According to optB88-vdW on rev-vdW-DF2 geometries, an ordered monolayer of the alkyne C10H18 (R-C≡CH → RCC* + ½ H2, R = octyl) on bare Rh(111) surface (remark: not checked against measurements; a small difference, which magnifies errors) has a grafting energy per additional molecule between grafting densities of 4.02 and 4.60 nm⁻² (negative = favourable) of -2.7 eV and a grafting energy per additional molecule between grafting densities of 4.60 and 5.36 nm⁻² (negative = favourable) of -2.3 eV.